DFT results

Compound; Symmetry; System; Functional; Result
Ba2MnNiAs2N; P1; spins up-up-down; HISS; net magnetization 0.1 μ_B/atom
Gd-Co-In compound GdCoIn5; P4/mmm; -; PET-OMat-S (machine-learned potential); "C44 36.88 GPa; ν_H 0.253; longitudinal sound velocity v_l (polycrystalline) 3.770 km/s; transverse sound velocity v_t of the polycrystalline aggregate 2.168 km/s; Debye temperature from elastic constants 252.6 K"
Ta-Ni-Ga compound TaNiGa; Cmcm; -; SevenNet-l3i5 (machine-learned potential); formation energy per atom -0.3 eV per atom
yttrium fluoroselenide; C2/m; -; rev-vdW-DF2; "G_VRH 21.18 GPa; E_VRH 57.18 GPa; ν_H 0.350; direction-averaged hole mass m_h (harmonic mean) 0.828 m0"
Sn7S2Se2Te3; C2/m; -; DFT-PBEsol; calculated energy gap 0.0 eV
Nb-Mo-Co compound Nb5MoCo4; P4/mmm; (001) plane strained biaxially by -1%; DFT-PBEsol; "electronic density of states near the Fermi level (within about 0.2 eV) 1.167 states/eV per atom; strain-induced change in total energy 3.990 meV per atom; average in-plane stress (tensile positive) -3.871 GPa"
Ta-Cu compound TaCu2; I4/mmm; -; DFT-r2SCAN; "C13 169.2 GPa; C33 190.6 GPa; C44 113.0 GPa; ν_H 0.376; longitudinal sound velocity v_l (polycrystalline) 4.437 km/s; transverse sound velocity v_t of the polycrystalline aggregate 1.978 km/s"
PbBF5; Pmn21; on the lattice of BaBF5; HSE12; "calculated lowest direct band-gap energy E_dir 7.563 eV; median ħω of optical transitions 11.80 eV"
Co2AlSn2; P-3m1; -1% biaxial strain in the (10-10) plane; DFT-r2SCAN; volume per atom 16 A^3/atom
lanthanum yttrium scandium oxide La2Y3ScO9; P3m1; -; DFT-PBEsol; volume per atom 14 A^3/atom
C10H10O4Se2; P-1; -; TPSSh; calculated lowest direct band-gap energy E_dir 3.836 eV
Al2GaP2As; I4mm; (110) plane strained biaxially by +0.5%; DFT-PBEsol; "electronic density of states near the Fermi level (within about 0.2 eV) 0.428 states/eV per atom; strain-induced change in total energy 0.526 meV per atom; average in-plane stress (tensile positive) 1.060 GPa"